DFT results

## initially bare W(110), after adding 14.2 O per nm², one impact of a neutral 15 eV Ar atom, incident along the normal, on a line that passes 1.43 Å from O 1.2 Å above the top and 1.75 Å from O 1.2 Å above the top, slab at 0 K
r2SCAN molecular dynamics results
remark: not checked against measurements; one trajectory, not a mean
kinetic energy of the reflected Ar: 6.20 eV
share of its energy that the reflected Ar keeps: 41.4 %
exit angle of the reflected Ar (from the normal): 9 degrees
scattering angle of the reflected Ar (from its incident direction): 171 degrees